Computed values

Compound  Symmetry  Case  experiment  Theory  Calculated band gap [eV]
HgPb<sub>2</sub>S<sub>2</sub>Cl<sub>2</sub>  C2/m  -  -  hybrid DFT (HSE06)  3.1
HfZr2TiO8  C222  -3% biaxial strain in the (010) plane  -  WC  3.4
LuY<sub>3</sub>La<sub>2</sub>O<sub>9</sub>  P3m1  -3.6% uniaxial strain along [0001], other dimensions held  -  mBJ  5.1
KPtF3  Pm-3m  -  -  rSCAN  0.0
C<sub>6</sub>F<sub>6</sub>  P2<sub>1</sub>/c  -  C6F6 (fluorographene): optical gap 3.1 eV (fluorinated graphene paper, approximate, optical transmission)  r²SCAN+D3(BJ)  3.7
Ag<sub>2</sub>C<sub>2</sub>N<sub>2</sub>SeS  Pm  -  -  HLE16  3.9
CoFe<sub>2</sub>LuC  P4/mmm  on the lattice of ScFe2CoC  -  r²SCAN+rVV10  0.0
rhombohedral LaAlO3  R-3c  +2% biaxial strain in the (10-10) plane  unstrained LaAlO3 (perovskite, R-3c): band gap 5.6 eV  CAM-B3LYP  8.6
alpha-quartz SiO2  P3221  +3% shear strain between [0001] and [11-20]  unstrained SiO2 (quartz, P3121): band gap 9.0 eV (approximate)  DD-r²SCANH  10.3
AlMg<sub>3</sub>Pd<sub>4</sub>  P4/mmm  P4/mmm order with 33% unlike pairs  -  DFT (r2SCAN)  0.0
Cr<sub>2</sub>SbTe<sub>6</sub>  P-31m  -  -  hybrid DFT (HSE06)  0.0
MgSiS<sub>3</sub>  C2/c  -  -  r²SCAN0  4.1
ZrAgNO  P4/mmm  at 2.5 GPa  -  DFT-PBEsol  0.0
EuHCl  P4/nmm  +1% uniaxial strain along [110], other dimensions held  -  MVS  0.6
Zn<sub>8</sub>La<sub>2</sub>SrBa<sub>5</sub>  I4/mmm  -  -  HSE12  0.0
Ba<sub>2</sub>KRbP<sub>2</sub>  P-4m2  -  -  DFT (r2SCAN)  1.3
CoTa<sub>2</sub>  I4/mcm  -  band gap 0 eV (C16, a metal, no gap)  HSE12+SOC  0.0
ScBaP<sub>2</sub>O<sub>8</sub>  P-3m1  -  -  vdW-DF-cx  0.0
PtCs<sub>2</sub>Sb<sub>2</sub>  Cmcm  -  -  DFT-PBEsol  0.7
La2Sc2HfZrPt4  C222  +2.25% shear strain between [100] and [001]  -  DFT (LDA)  0.0
1T-CrTe<sub>2</sub>  -  -  -  PBEsol+DMFT  0.0
BaScCuSe3  Cmcm  +1.5% uniaxial strain along [100]  -  DFT (r2SCAN)  0.9
SiSn  I-4  -0.8% biaxial strain in the (001) plane  -  hybrid DFT (HSE06)  0.9
Pd<sub>2</sub>TiZrSi<sub>2</sub>  R3m  -  -  DFT-PBEsol  0.8
MnFeZrGe2  I-4m2  at 6 GPa  -  DFT (r2SCAN)  0.0
Sr<sub>2</sub>Ba<sub>2</sub>Se<sub>3</sub>Te  I4/mmm  at 2 GPa  -  hybrid DFT (HSE06)  2.5
Bi<sub>2</sub>CaSr<sub>2</sub>  Cmc2<sub>1</sub>  +1% biaxial strain in the (001) plane  -  hybrid DFT (HSE06)  0.6
In<sub>3</sub>Ru  P4<sub>2</sub>/mnm  -  -  BEEF-vdW  0.2
CrTi<sub>3</sub>HfC<sub>5</sub>  R3m  -  -  HSE12s  0.0
SrSb<sub>4</sub>O<sub>6</sub>Br<sub>2</sub>  I4/mmm  -  -  BEEF-vdW  0.0
PbGa<sub>3</sub>Co<sub>4</sub>  R-3m  -  -  hybrid DFT (HSE06)  0.0
ZrTa2SiC4  R3m  -  -  DFT-PBEsol  0.0